| Formula | Symmetry | Case | Method | Result |
|---|---|---|---|---|
| In$_8$MgLi$_2$ | No. 123 | - | r2SCAN | magnetic moment 0.0 Bohr magnetons per atom |
| Ga$_2$Ag$_3$Ca | No. 65 | (010) surface plane | r2SCAN | specific surface energy 0.9 J/m2 |
| TaLi$_7$O$_6$ | No. 146 | - | Boltzmann equation in r²SCAN | r2SCAN BTE coherent share of κ$_{lat}$ at 300 K 19.45 %; r2SCAN anisotropy ratio (max/min) of the lattice thermal conductivity κ$_L$ at 300 K 1.38; lattice thermal conductivity along the least conductive direction at 300 K (r2SCAN) 3.36 W/mK; mode-averaged phonon linewidth normalized by frequency at 300 K with the r2SCAN meta-GGA 4.4 %; average lattice thermal conductivity at 300 K from the Boltzmann transport equation with r2SCAN 3.79 W/mK |
| AuCu3-type ScIn3 | Pm-3m | (110) surface | r2SCAN | WF 4.0 eV |
| HgCu$_2$GeTeS$_3$ | No. 8 | (11-2) surface plane | r2SCAN | specific surface energy 0.4 J/m2 |
| TbPd2Cu3 | P6/mmm | (30-31) surface | r2SCAN | WF 3.9 eV |
| orthorhombic SnCdO$_3$ | - | - | DD-RSH-CAM with spin-orbit coupling | computed smallest vertical gap relative to the band gap E$_g$, both from DD-RSH-CAM 0.00 eV |
| Ta$_3$HfC$_2$ | No. 156 | - | r2SCAN | rms group velocity of electrons at the Fermi energy 3.12 10⁵ m/s; plasma energy along the a direction 3.46 eV; plasma frequency for light polarized along b 3.46 eV; c-axis plasma frequency 3.46 eV |